Computed values

transition-state theory on r2SCAN+rVV10 gives the reaction [C4H12NSi]* + Mo(MeCp)(CO)2(NO) → [C4H12NSi]Mo(MeCp)(CO)(NO)* + CO (Mo(MeCp)(CO)2(NO) = dicarbonyl(methylcyclopentadienyl)(nitrosyl)molybdenum) at a full inhibitor layer of bis(dimethylamino)dimethylsilane (bound by SiMe2(NMe2)2 + H* → SiC4H12N* + C2H7N; 2.1 per nm²), less one molecule per cell, on amorphous SiO₂ surface with an OH density of 4.1 nm⁻² (1.45 nm² cell, gas at 10 Pa) (remark: not checked against measurements; an unconfirmed saddle; one patch of a glass that a learned potential made; the reference layer relaxed to a lower form; the slab has a lower form; with estimated vibrations) a log10 of the prefactor of the reaction from the adsorbed state in s⁻¹ (250 °C) of 11.9 and a log10 of the rate constant of the reaction from the adsorbed state in s⁻¹ (250 °C) of -9.1.

transition-state theory on r2SCAN+rVV10 gives the reaction [CH3O3S]* + HfCl4 → Cl* + [CH3O3S]HfCl3* at a full inhibitor layer of methanesulfonic acid (bound by MeSO3H → CH3SO3* + ½ H2; 5.7 per nm²) on bare Ru(0001) (1.57 nm² cell, gas at 10 Pa) (remark: not checked against measurements; from a constrained structure, not a true saddle; the top may be a constrained point on the way into the layer; with estimated vibrations) a log10 of the prefactor of the reaction from the adsorbed state in s⁻¹ (250 °C) of 13.2 and a log10 of the rate constant of the reaction from the adsorbed state in s⁻¹ (250 °C) of -1.5.

transition-state theory on r2SCAN+rVV10 gives the reaction Hf(NMe2)4 → Hf(NMe2)3* + NMe2* (Hf(NMe2)4 = tetrakis(dimethylamido)hafnium) at a full inhibitor layer of 3-hexyne (bound by hexyne + H* → C6H11*; 2.7 per nm²) on amorphous MoO₃, OH coverage 4.1 nm⁻² (native MoOx model) (1.46 nm² cell, gas at 10 Pa) (remark: not checked against measurements; from a constrained structure, not a true saddle; one patch of a glass that a learned potential made; the constraint may raise the top; with estimated vibrations) a log10 of the prefactor of the reaction from the adsorbed state in s⁻¹ (250 °C) of 9.9.

transition-state theory on r2SCAN+rVV10 predicts that the reaction Ru(tmm)(CO)3 → Ru(tmm)(CO)2* + CO (Ru(tmm)(CO)3 = tricarbonyl(trimethylenemethane)ruthenium) at a full inhibitor layer of aniline (bound by aniline + OH* → C6H6N* + H2O; 3.3 per nm²), less one molecule per cell, on hexagonal-phase La₂O₃(0001) hydroxylated to 10.0 OH groups/nm² (1.20 nm² cell, gas at 10 Pa) (remark: not checked against measurements; the slab has a lower form; the surface has many forms, and lower ones may exist; with estimated vibrations) has a log10 of the prefactor of the reaction from the adsorbed state in s⁻¹ (250 °C) of 12.3 and a log10 of the rate constant of the reaction from the adsorbed state in s⁻¹ (250 °C) of -6.0.

transition-state theory on r2SCAN+rVV10 gives the reaction MoO2Cl2 → MoO2Cl* + Cl* at a full inhibitor layer of 1,2-ethanedithiol (bound by ethanedithiol → C2H5S2* + ½ H2; 3.4 per nm²) on bare TiN(100) (1.78 nm² cell, gas at 10 Pa) (remark: not checked against measurements; from a constrained structure, not a true saddle; the inhibitors move aside, over an unknown barrier; the reference layer relaxed to a lower form; with estimated vibrations) a log10 of the prefactor of the reaction from the adsorbed state in s⁻¹ (400 °C) of 13.2 and a log10 of the rate constant of the reaction from the adsorbed state in s⁻¹ (400 °C) of 7.2.

transition-state theory on r2SCAN+rVV10 predicts that the reaction [C8H17O3P]H* + Hf(NMe2)4 → [C8H17O3P]Hf(NMe2)3* + HNMe2 (Hf(NMe2)4 = tetrakis(dimethylamido)hafnium) at a full inhibitor layer of octylphosphonic acid (bound by OctPO3H2 → PC8H18O3* + ½ H2; 5.4 per nm²) on bare Cu(111) (1.48 nm² cell, gas at 10 Pa) (remark: not checked against measurements; from a constrained structure, not a true saddle; with estimated vibrations) has a log10 of the prefactor of the reaction from the adsorbed state in s⁻¹ (250 °C) of 9.9 and a log10 of the rate constant of the reaction from the adsorbed state in s⁻¹ (250 °C) of -79.1.

transition-state theory on r2SCAN+rVV10 gives the reaction Hf(NMe2)4 → C8H23HfN4* + H* (by C-H scission; Hf(NMe2)4 = tetrakis(dimethylamido)hafnium) at a full inhibitor layer of aniline (bound by aniline → C6H6N* + H*; 2.7 per nm²), less one molecule per cell, on adsorbate-free (010) face of NiSi (Miller indices referred to the Pnma cell with b shortest) (1.13 nm² cell, gas at 10 Pa) (remark: not checked against measurements; an unconfirmed saddle; the slab has a lower form; with estimated vibrations) a log10 of the prefactor of the reaction from the adsorbed state in s⁻¹ (250 °C) of 7.0 and a log10 of the rate constant of the reaction from the adsorbed state in s⁻¹ (250 °C) of -3.1.

transition-state theory on r2SCAN+rVV10 gives the reaction [C4H9S]* + Si2Cl6 → Cl* + [C4H9S]Si(SiCl3)Cl2 at a full inhibitor layer of butanethiol (bound by BuSH → C4H9S* + ½ H2; 6.1 per nm²) on bare W(110) (1.48 nm² cell, gas at 10 Pa) (remark: not checked against measurements; an inhibitor lifts off the surface, over an unknown barrier; from a constrained structure, not a true saddle; with estimated vibrations) a log10 of the prefactor of the reaction from the adsorbed state in s⁻¹ (400 °C) of 12.4 and a log10 of the rate constant of the reaction from the adsorbed state in s⁻¹ (400 °C) of -13.8.

transition-state theory on r2SCAN+rVV10 gives the reaction [C5H5N]* + Ru(tmm)(CO)3 → [C5H5N]Ru(tmm)(CO)2* + CO (Ru(tmm)(CO)3 = tricarbonyl(trimethylenemethane)ruthenium) at a full inhibitor layer of pyridine (bound by pyridine → pyridine*; 1.9 per nm²) on Ru(0001) surface covered by disordered RuO₂ with 3.8 OH/nm² (Ru native-oxide model) (1.57 nm² cell, gas at 10 Pa) (remark: not checked against measurements; an upper limit; from a constrained structure, not a true saddle; one patch of a glass that a learned potential made; other bonds change too; the reference layer relaxed to a lower form; the true top may be higher; with estimated vibrations) a log10 of the prefactor of the reaction from the adsorbed state in s⁻¹ (250 °C) of 12.4 and a log10 of the rate constant of the reaction from the adsorbed state in s⁻¹ (250 °C) of -15.2.

transition-state theory on r2SCAN+rVV10 gives the reaction HfCl4 → HfCl3* + Cl* at a full inhibitor layer of imidazole (bound by imidazole + OH* → C3H3N2* + H2O; 3.3 per nm²) on amorphous HfO₂ surface with an OH density of 6.7 nm⁻² (1.19 nm² cell, gas at 10 Pa) (remark: not checked against measurements; from a constrained structure, not a true saddle; one patch of a glass that a learned potential made; with estimated vibrations) a log10 of the prefactor of the reaction from the adsorbed state in s⁻¹ (250 °C) of 13.0 and a log10 of the rate constant of the reaction from the adsorbed state in s⁻¹ (250 °C) of 5.1.

transition-state theory on r2SCAN+rVV10 predicts that the reaction Hf(NMe2)4 → Hf(NMe2)3* + NMe2* (Hf(NMe2)4 = tetrakis(dimethylamido)hafnium) on bare Ir(111) surface (1.02 nm² cell, gas at 10 Pa) (remark: this method missed its lab check on sticking probabilities; crowded by its periodic images; the saddle may be that of another motion; with estimated vibrations) has a log10 of the prefactor of the reaction from the adsorbed state in s⁻¹ (250 °C) of 13.8 and a log10 of the rate constant of the reaction from the adsorbed state in s⁻¹ (250 °C) of 6.3.

transition-state theory on r2SCAN+rVV10 predicts that the reaction Ru(tmm)(CO)3 → Ru(tmm)(CO)2* + CO* (Ru(tmm)(CO)3 = tricarbonyl(trimethylenemethane)ruthenium) on bare NiAl(110) (0.92 nm² cell, gas at 10 Pa) (remark: this method missed its lab check on sticking probabilities; a higher saddle may lie on the way; a lower path may exist; the adsorbed molecule has a nearly broken bond; with estimated vibrations) has a log10 of the prefactor of the reaction from the adsorbed state in s⁻¹ (250 °C) of 13.7 and a log10 of the rate constant of the reaction from the adsorbed state in s⁻¹ (250 °C) of 5.1.

transition-state theory on r2SCAN+rVV10 gives the reaction O-H* + HfCl4 → O-HfCl3* + HCl at a full inhibitor layer of aniline (bound by aniline + OH* → C6H6N* + H2O; 4.9 per nm²), less one molecule per cell, on wurtzite-phase ZnO(0001) hydroxylated to a coverage of 5.6 bridge-bonded OH per nm² (1.44 nm² cell, gas at 10 Pa) (remark: not checked against measurements; from a constrained structure, not a true saddle; the polar slab has an unscreened field; the reference layer relaxed to a lower form; the true top may be higher; with estimated vibrations) a log10 of the prefactor of the reaction from the adsorbed state in s⁻¹ (250 °C) of 11.6 and a log10 of the rate constant of the reaction from the adsorbed state in s⁻¹ (250 °C) of -0.4.

transition-state theory on r2SCAN+rVV10 predicts that the reaction [C4H9S]* + MoO2Cl2 → Cl* + [C4H9S]MoO2Cl* at a full inhibitor layer of butanethiol (bound by BuSH → C4H9S* + ½ H2; 5.9 per nm²), less one molecule per cell, on bare Mo(110) surface (1.54 nm² cell, gas at 10 Pa) (remark: not checked against measurements; from a constrained structure, not a true saddle; the adsorbed precursor is ionized, so this holds only at about one per cell; the top may be a constrained point on the way into the layer; the top of the way in, as none of the reaction's own was located; with estimated vibrations) has a log10 of the prefactor of the reaction from the adsorbed state in s⁻¹ (400 °C) of 12.2 and a log10 of the rate constant of the reaction from the adsorbed state in s⁻¹ (400 °C) of 5.4.

transition-state theory on r2SCAN+rVV10 predicts that the reaction Mo(cht)(CO)3 → MoC10H8O3* (in which its C bonds to the surface's N; Mo(cht)(CO)3 = tricarbonyl(cycloheptatriene)molybdenum) on bare cubic TaN(100), distorted (1.54 nm² cell, gas at 10 Pa) (remark: this method missed its lab check on sticking probabilities; a structure isn't fully relaxed; its electronic state is in doubt; the adsorbed molecule has a nearly broken bond; the ideal slab's distortion is peculiar to this cell; with estimated vibrations) has a log10 of the prefactor of the reaction from the adsorbed state in s⁻¹ (250 °C) of 13.4 and a log10 of the rate constant of the reaction from the adsorbed state in s⁻¹ (250 °C) of -2.4.

transition-state theory on r2SCAN+rVV10 gives the reaction Ru(EtCp)* + H2 → RuH* + EtCpH on amorphous Al₂O₃ carrying chemisorbed O-Ru(EtCp)* (from Ru(EtCp)(NC4H4) + O-H*, pyrrole eliminated), 7.2 OH per nm² (1.11 nm² cell, gas at 10 Pa) (remark: not checked against measurements; from a constrained structure, not a true saddle; one patch of a glass that a learned potential made; the precursor's own reaction is doubtful; the reference surface relaxed to a lower form; the slab has a lower form; with estimated vibrations) a log10 of the prefactor of the reaction from the adsorbed state in s⁻¹ (250 °C) of 13.1 and a log10 of the rate constant of the reaction from the adsorbed state in s⁻¹ (250 °C) of 4.5.

transition-state theory on r2SCAN+rVV10 predicts that the reaction Si-H* + Ge2H6 → Si-GeH2(GeH3)* + H2 on Si(110) surface with each topmost Si atom capped by one hydrogen atom (1.25 nm² cell, gas at 10 Pa) (remark: this method missed its lab check on sticking probabilities; a lower path may exist; with estimated vibrations) has a log10 of the prefactor of the reaction from the adsorbed state in s⁻¹ (250 °C) of 12.6 and a log10 of the rate constant of the reaction from the adsorbed state in s⁻¹ (250 °C) of -11.3.

transition-state theory on r2SCAN+rVV10 gives the reaction MoO2Cl2 → MoO2Cl* + Cl* at a full inhibitor layer of (dimethylamino)trimethylsilane (bound by SiMe3(NMe2) → SiC5H14N* + ½ H2; 2.0 per nm²), less one molecule per cell, on bare (001) surface of tetragonal β-Mo₂N-type W₂N (1.46 nm² cell, gas at 10 Pa) (remark: not checked against measurements; its electronic state is in doubt; the slab has a lower form; with estimated vibrations) a log10 of the prefactor of the reaction from the adsorbed state in s⁻¹ (400 °C) of 13.2 and a log10 of the rate constant of the reaction from the adsorbed state in s⁻¹ (400 °C) of 5.9.

transition-state theory on r2SCAN+rVV10 gives the reaction Ru(C5H5)(CO)2* + H2 → RuH(CO)2* + CpH on amorphous TiO₂ (4.1 OH/nm²) after O-H* + RuCpEt(CO)2 → O-Ru(C₅H₅)(CO)₂* + C₂H₆ (1.46 nm² cell, gas at 10 Pa) (remark: not checked against measurements; one patch of a glass that a learned potential made; with estimated vibrations) a log10 of the prefactor of the reaction from the adsorbed state in s⁻¹ (250 °C) of 11.7 and a log10 of the rate constant of the reaction from the adsorbed state in s⁻¹ (250 °C) of -9.7.

transition-state theory on r2SCAN+rVV10 predicts that the reaction RuCpEt(CO)2 → C9H9O2Ru* + H* (by C-H scission; RuCpEt(CO)2 = dicarbonyl(cyclopentadienyl)(ethyl)ruthenium) on wurtzite CoO(0001) with 5.7 bridging OH per nm² (a model of cobalt's native oxide) (1.40 nm² cell, gas at 10 Pa) (remark: this method missed its lab check on sticking probabilities; a lower path may exist; with estimated vibrations) has a log10 of the prefactor of the reaction from the adsorbed state in s⁻¹ (250 °C) of 11.9 and a log10 of the rate constant of the reaction from the adsorbed state in s⁻¹ (250 °C) of 0.4.

transition-state theory on r2SCAN+rVV10 predicts that the reaction SiMe3(NMe2) → SiMe3* + NMe2* (SiMe3(NMe2) = (dimethylamino)trimethylsilane) on bare Rh(111) surface (0.99 nm² cell, gas at 10 Pa) (remark: this method missed its lab check on sticking probabilities; from a constrained structure, not a true saddle; r2SCAN+rVV10's magnetism here may be an artefact; with estimated vibrations) has a log10 of the prefactor of the reaction from the adsorbed state in s⁻¹ (250 °C) of 12.4 and a log10 of the rate constant of the reaction from the adsorbed state in s⁻¹ (250 °C) of 9.6.